V3Te4(001) surface (space group #12), slab: large by r2SCAN → ΔE_H* (r2SCAN) 0.10 eV
LaCu2Si2 (space group I4/mmm), (101) surface by r2SCAN → surface energy per unit area 1.50 J m⁻²
AgCu2TaTe2S2 (space group Cmm2) by r2SCAN → E_f -0.50 eV/atom
Cs2CuNbOTe3 (space group #14) by r2SCAN → volume 37.0 Å^3/atom
Mn4Al5Bi (space group #129) by r2SCAN → maximum atomic magnetic moment μ_max 3.18 Bohr magnetons, net magnetization 0.00 T, absolute DOS spin polarization at EF 0.00 %, FM stabilisation energy against the most favourable competing order -34.8 meV per magnetic atom
Au2Al3Pb (space group #164) by r2SCAN → calculated density 9.04 g/cc, energy above the convex hull of competing phases 28 meV per atom, cohesive energy 3.76 eV/atom, Fermi-level density of states 0.33 per eV per atom
Pr2PdTiO7 (space group #74) by PBEsol → volume 12.7 Å^3/atom
Li2Mg10N3F13 (space group #139) by r2SCAN+rVV10 → energy gain upon hole self-trapping 1.38 eV, ε_STH − ε_VBM 2.81 eV
La4Ga2O9 (space group P21/c), (11-1) surface by r2SCAN (remark: on (11−1), with the saddle 0.05 eV below the gas) → r2SCAN activation energy for H2 dissociation from the gas phase 0 eV
Na2Li2Cu6Mg2As4S13(101) surface (space group #23) by r2SCAN (remark: may be polar) → surface energy per unit area 0.42 J m⁻²
MgVO2(10-3) surface (space group #10) by r2SCAN (remark: may be polar) → surface energy per unit area 1.63 J m⁻²
SiS2 (silicon(IV) sulfide) (space group #165) by HSE06 → computed smallest direct band-gap energy Eg,dir 2.38 eV